First-principles data

We ran LAK on r²SCAN geometries on a Zn atom (bonded to 4 O; 2.59 Å from the defect) at interstitial H (charge -1; as a hydroxyl; nearest metals Zn at 2.6 Å, In at 2.6 Å, In at 2.7 Å, Ga at 3.0 Å and In at 3.4 Å) in a-InGaZnO4 obtained at a quenching rate of 270 K ps⁻¹ (remark: such values missed their lab check; a learned potential made the glass; metals trap two of the electrons, and in HSE06 such forms are almost never as stable as charge +1) and found that its QCC C_Q for Zn-67 is 15.7 MHz.